DFT results

Formula; Symmetry; Functional; V/N [Å³/atom]
AsSbCl3I3; P3, no. 143; MACE-MPA-0+D3(BJ) (machine-learned potential); 36.0